DFT results

formula  system  method  remark  polarization P from ionic displacements and formal charges [μC/cm2]
perovskite SrTiO3 with 1 Y and 1 Ta both substituting for Ti per 4 formula units  lowest arrangement found, stress-free, space group P1, pseudocubic axes a ≤ b ≤ c  r2SCAN+rVV10  not checked against measurements; the cell is polar, so this may be a frozen ferroelectric's response; omits the quantum motion that keeps real SrTiO3 non-polar; includes local shifts around the defects  18.5
rutile TiO2 with 4 interstitial H and 1 Ti vacancy in 16 formula units  lowest arrangement found, stress-free, space group C2/m, the ideal rutile cell's axes a ≤ b  r2SCAN+rVV10  not checked against measurements; functionals disagree on whether it's polar; undoped rutile TiO2 comes out much too soft; includes local shifts around the defects  0.0
RP-phase Sr3Ti2O7 with 4 Ca_Sr per 2 f.u.  lowest arrangement found, stress-free, space group Cmc21, the ideal Ruddlesden-Popper cell's axes a ≤ b  r2SCAN+rVV10  not checked against measurements; the cell is polar, so this may be a frozen ferroelectric's response; includes local shifts around the defects  8.4
Ba-substituted perovskite SrTiO3 (1 Ba on Sr sites per 4 formula units)  (001) film at 0% biaxial strain, space group Pm, pseudocubic axes a ≤ b  PBEsol  not checked against measurements; for one orientation of the dopants; the cell is polar, so this may be a frozen ferroelectric's response; omits the quantum motion that keeps real SrTiO3 non-polar; includes local shifts around the defects  16.1
Zr-substituted perovskite SrTiO3 (1 Zr on Ti sites per 4 formula units)  (001) film clamped to the lattice of LaNiO3, space group P4, pseudocubic axes a ≤ b  PBEsol  not checked against measurements; for one orientation of the dopants; the cell is polar, so this may be a frozen ferroelectric's response; omits the quantum motion that keeps real SrTiO3 non-polar; includes local shifts around the defects  16.8
perovskite SrTiO3 with 1 Zn substituting for Ti and 1 O vacancy per 8 formula units  lowest arrangement found, stress-free, space group P1, pseudocubic axes a ≤ b ≤ c  r2SCAN+rVV10  not checked against measurements; the cell is polar, so this may be a frozen ferroelectric's response; its symmetry isn't settled; omits the quantum motion that keeps real SrTiO3 non-polar; includes local shifts around the defects  4.8
perovskite SrTiO3 with 1 Sr replaced by La and 1 Ti by Al in a supercell of 4 formula units  lowest arrangement found, (110) film at 0% biaxial strain, space group P1, pseudocubic axes a ≤ b  r2SCAN+rVV10  not checked against measurements; for one orientation of the dopants; the cell is polar, so this may be a frozen ferroelectric's response; its symmetry isn't settled; omits the quantum motion that keeps real SrTiO3 non-polar; includes local shifts around the defects  1.1
(Al + F)-doped rutile TiO2 (8-f.u. cell, 1 Ti replaced with Al, 1 O replaced with F)  lowest arrangement found, (110) film clamped to the lattice of RuO2, space group Cm, the ideal rutile cell's axes a ≤ b  PBEsol  not checked against measurements; the cell is polar, so this may be a frozen ferroelectric's response; undoped rutile TiO2 comes out much too soft; includes local shifts around the defects  27.2
Zn-doped anatase TiO2 with 1 Zn on the Ti sublattice and 2 H at interstitial sites per 8 f.u.  lowest arrangement found, stress-free, space group P1, the ideal anatase cell's axes a ≤ b  r2SCAN+rVV10  not checked against measurements; the cell is polar, so this may be a frozen ferroelectric's response; includes local shifts around the defects  2.6
rutile TiO2  (111) film at +1% biaxial strain, space group C2/c, the ideal rutile cell's axes a ≤ b  r2SCAN+rVV10  not checked against measurements; its symmetry isn't settled; undoped rutile TiO2 comes out much too soft  0.0
TiO2 in its rutile form  (100) film strained 50% of the way to the lattice of IrO2, space group Pnn2, the ideal rutile cell's axes  r2SCAN+rVV10  not checked against measurements; functionals give different space groups; the cell is polar, so this may be a frozen ferroelectric's response; undoped rutile TiO2 comes out much too soft  22.9
a (110) superlattice of perovskite SrTiO3 and SrHfO3  1 and 1 cation planes in turn, stress-free, space group P21, pseudocubic axes a ≤ b  LDA  not checked against measurements; the cell is polar, so this may be a frozen ferroelectric's response; omits the quantum motion that keeps real SrTiO3 non-polar  14.1
TiO2 in its rutile form  (100) film strained 50% of the way to the lattice of SnO2, space group Pnn2, the ideal rutile cell's axes  r2SCAN+rVV10  not checked against measurements; the cell is polar, so this may be a frozen ferroelectric's response; undoped rutile TiO2 comes out much too soft  31.3
perovskite compound SrTiO3  (001) film at -1% biaxial strain, space group I4cm, pseudocubic axes a ≤ b  PBEsol  not checked against measurements; functionals disagree on how polar it is; the cell is polar, so this may be a frozen ferroelectric's response; omits the quantum motion that keeps real SrTiO3 non-polar  11.6
Ga-doped rutile TiO2 with 2 Ga replacing Ti and 1 O vacancy per 8 formula units  lowest arrangement found, (101) film clamped to the lattice of SnO2, space group P1, the ideal rutile cell's axes  LDA  not checked against measurements; for one orientation of the dopants; the cell is polar, so this may be a frozen ferroelectric's response; undoped rutile TiO2 comes out much too soft; includes local shifts around the defects  21.9
Sc-doped rutile TiO2 with 2 Sc replacing Ti and 2 interstitial Li per 8 formula units  lowest arrangement found, stress-free, space group C2, the ideal rutile cell's axes a ≤ b  PBEsol  not checked against measurements; the cell is polar, so this may be a frozen ferroelectric's response; undoped rutile TiO2 comes out much too soft; includes local shifts around the defects  14.6
superlattice built from repeated rutile TiO2/ZrO2 (001) bilayers  3 and 3 cation planes in turn, stress-free, space group Amm2, the ideal rutile cell's axes a ≤ b  PBEsol  not checked against measurements; the cell is polar, so this may be a frozen ferroelectric's response; undoped rutile TiO2 comes out much too soft  7.9